Computed values

Crystal	Symmetry	lab value	Theory	Remark	Heat of formation [eV atom⁻¹]
gold sulfide (Au2S)	Pn-3m	-	WC	-	0.13
PtNi3GeSi	P3m1	-	vdW-DF2	doubtful: it includes the strain energy of another functional's geometry	-0.05
yttrium lutetium oxide (YLuO3)	P3m1	-	DFT-PBEsol	-	-3.70
TaMoSTe3	P3m1	-	rev-vdW-DF2	-	-0.49
Rb2PdI6	Fm-3m	-	PET-OMat-S (machine-learned potential)	-	-0.90
GeSc2Te4	I-4m2	-	DFT (LDA)	-	-0.85
barium strontium vanadium oxide (Ba2SrV6O18)	C222	-	PBE+U	-	-2.69
hafnium silicide (HfSi)	Cmmm	HfSi (Pnma): formation enthalpy = -34 kcal/mol (298 K, listed as formation energy)	PET-OMat-S (machine-learned potential)	-	-0.45
Ge5Si3	P3m1	-	DFT-PBEsol	-	0.02
VSiC2	P63mc	-	DFT-PBEsol	-	0.08
strontium lead tin oxide (Sr2PbSnO6)	P4/mmm	-	DFT-r2SCAN	doubtful: it includes the strain energy of another functional's geometry	-2.17
RuCo3 intermetallic	C2/m	-	DFT-PBE	-	0.15
Al3B5Sb8	P3m1	-	PBE+D4	doubtful: it includes the strain energy of another functional's geometry	0.45
Fe6CoPtNi2 intermetallic	P4mm	-	WC	doubtful: it includes the strain energy of another functional's geometry	0.00
InHgH2O2	C2	-	r²SCAN+D3(BJ)	doubtful: it includes the strain energy of another functional's geometry	-0.74
chromium molybdenum oxide (CrMo3O12)	Pm	-	DFT-PBE	doubtful: it includes the strain energy of another functional's geometry	-1.76
NbAg intermetallic	Pm-3m	-	DFT-PBE	doubtful: it includes the strain energy of another functional's geometry	0.54
indium gallium aluminum arsenide (In2Ga2Al3As7)	I-4m2	-	DFT-r2SCAN	-	-0.50
Ti2NbCo8Cu intermetallic	Pmm2	-	DFT-r2SCAN	-	-0.02
Ruddlesden–Popper Ba3Zr2O7	-	-	r²SCAN+rVV10	-	-3.54
ordered MgS0.25Se0.75	P3m1	-	DFT-PBEsol	-	-1.27
Mg3MnFeO5	Cm	-	PBE+U	-	-2.52
beryllium cadmium mercury selenide (BeCd2HgSe4)	Pmm2	-	DFT-PBEsol	-	-0.48
Ba2NbSnO6	Pmm2	-	DFT-PBE	-	-2.47
NbTa3Co8	P3m1	-	DFT (LDA)	-	-0.30
indium gallium aluminum antimonide (In2GaAlSb4)	P-4m2	-	DFT (LDA)	-	-0.09
LuMnHg2 intermetallic	P4/mmm	-	DFT-PBEsol	-	-0.11
B-Ta2O5	-	Ta2O5 (phase not stated): formation enthalpy = -2100 kJ/mol (298 K)	MACE-MPA-0 (machine-learned potential)	-	-3.02
HfSiO4	P-6m2	HfSiO4 (hafnon (zircon structure), I41/amd): formation enthalpy = -3.5422 eV/atom (298 K, drop solution calorimetry)	DFT-r2SCAN	-	-3.22
ordered Hf0.5Ti0.5O	P321	-	DFT-PBEsol	-	-2.75
molybdenum chromium sulfide (MoCrS4)	P-6m2	-	PBE+D3(BJ)	-	-0.91
SrVSiO5	C2/c	-	PBE+U	-	-3.09